First-principles data

According to HSE, Cs$_{2}$K$_{2}$Na$_{3}$LiTe$_{4}$ (No. 42) (remark: doubtful: it includes the strain energy of another functional's geometry) has a ΔE$_{mix}$ vs. P4mm CsKNa$_{2}$Te$_{2}$ and P4mm CsKLi$_{2}$Te$_{2}$ of 9.345 meV atom⁻¹.
At the vdW-DF2 level, CsKNaLiTe2 (Pmm2) shows a ΔE$_{mix}$ vs. P4mm CsKNa$_{2}$Te$_{2}$ and P4mm CsKLi$_{2}$Te$_{2}$ of 16.41 meV atom⁻¹.